Simulation summary

compound & system & functional & remark & core-level Ge 3d5/2 binding energy (from the vacuum level of the adsorbate-free surface, calibrated to one measured line) [eV] & core-level Ge 3d5/2 binding-energy shift (relative to the substrate's own line) [eV] \\
\hline
pristine p(2×2)-reconstructed Ge(100) with buckled dimers & surface Ge atom (bonded to 3 Ge, and to Cl of the adsorbate; 0.6 Å below the adsorbate-free surface's top heavy atom) beside intact adsorbed TiCl4, adsorbed at an areal density of 0.78/nm² & PBEsol ΔSCF on r2SCAN+rVV10 geometries & its lab check passed, but had no case like this; a 3p hole stands in for the 3d one & 34.22 & 0.39 \\